- the gas-phase dissociation SiH3(OiPr)⁺ → SiH3 + OiPr⁺ (rearranged): ωB97M-V//ωB97X-D3(BJ) (remark: not checked against measurements) D(0 K) 0.64 eV
- hydrogen-terminated silicon (110) with one Si-H bond per top-layer atom, etch step (*Si)(*SiH)2SiCl + HCl(g) → (*Si)(*SiH)SiCl2 + *SiH2 (HCl breaking the Si-Si chain bond), 1.25 nm² surface cell: transition-state theory on HSE06-D3(BJ)//r2SCAN+rVV10 with a ωB97M-V cluster correction (remark: r2SCAN+rVV10 missed its lab check on barriers) log₁₀ of the barrier-crossing rate (s⁻¹ per free site) from the gas phase at 25 °C and 1 Torr -30.8, log₁₀ of the barrier-crossing rate (s⁻¹ per free site) from the gas phase at 250 °C and 1 Torr -16.2, log₁₀ of the barrier-crossing rate (s⁻¹ per free site) from the gas phase at 600 °C and 1 Torr -8.4, log10 k (k in s⁻¹, reaction from the adsorbed state, 25 °C) -24.4, log10 k (k in s⁻¹, reaction from the adsorbed state, 250 °C) -8.8
- rutile TiO$_{2}$ with 2 Ti replaced by Dy and 1 oxygen vacancy in a supercell of 16 formula units, lowest-energy ordering found, stress-free lattice, symmetry P1, ideal rutile axes chosen so that a ≤ b, single domain, mechanically clamped response at 0 K: PBEsol (remark: the same calculation in r2SCAN+rVV10 missed its lab check; the rutile cell is partly reconstructed; the rutile cell can't hold a distortion that may lower it; the cell is polar, so this may be a frozen ferroelectric's response; undoped rutile TiO2 comes out much too soft) avg. static dielectric constant κ 85.2, ε$_{a}$(0) 69.5, static κ along the b axis 60.7, static ε$_{r}$ along c 125
- amorphous InGaZnO4 (cooled at 270 K/ps), O atom (bonded to 3 In and 1 Zn; 3.12 Å from the defect) at interstitial H (charge -1; as a hydroxyl; nearest metals Zn at 2.6 Å, In at 2.7 Å, In at 2.7 Å, In at 2.7 Å and In at 2.9 Å): HSE06 on r2SCAN geometries (remark: such values missed their lab check; a learned potential made the glass; it may ionize in a larger cell; metals trap two of the electrons, and in HSE06 such forms are almost never as stable as charge +1) nuclear quadrupole coupling constant C_Q of ¹⁷O -2.56 MHz
- a-WO$_{3}$ surface (4.1 OH nm⁻²) representing the native oxide of tungsten, reaction O-H* + HfCl4 → O-HfCl3* + HCl, 1.46 nm² supercell: optB88-vdW//r2SCAN+rVV10 (remark: r2SCAN+rVV10 missed its lab check on barriers; one patch of a glass that a learned potential made) transition-state energy relative to the adsorbed state 0.43 eV, transition-state energy referenced to the reactants at infinite separation -0.79 eV
- cubic tungsten (Im-3m, no. 229), hop of a single Ti impurity into an adjacent W vacancy, migration path of 2.74 Å, initial-to-final site vector (0.5, 0.5, 0.5) in crystal coordinates: RPBE + a wind-force scattering model (remark: the same calculation in r2SCAN missed its lab check; the calculated sign isn't robust; its sign is often wrong in transition metals) K (= Z*$_{w}$·ρ, j ∥ jump direction, negative along the electron flow) 36 μΩ cm
- reactant-side complex in the vapor-phase MoOCl$_{4}$ + Si(NH$_{2}$)(OSiH$_{3}$)$_{3}$ reaction producing Mo(OSi(OSiH$_{3}$)$_{3}$)(NH$_{2}$)Cl$_{4}$, singlet; second reactant: a molecular model of an amino group on oxide; surface modeled: silicon oxynitride: ωB97M-V//ωB97X-D3(BJ) (remark: not checked against measurements) enthalpy at 298 K with respect to the infinitely separated reactants -58.0 kJ/mol
- a-SiO$_{2}$ with an OH site density of 4.1 sites/nm², tetraisopropoxohafnium adsorbed on a full inhibitor layer of bis(dimethylamino)dimethylsilane (bound by SiMe2(NMe2)2 + H* → SiC4H12N* + C2H7N; 2.1 per nm²), less one molecule per cell,, 1.45 nm² supercell: rev-vdW-DF2//r2SCAN+rVV10 (remark: not checked against measurements; crowded by its periodic images; one patch of a glass that a learned potential made; the reference layer relaxed to a lower form; the slab has a lower form) non-dissociative adsorption energy (negative if bound) -1.08 eV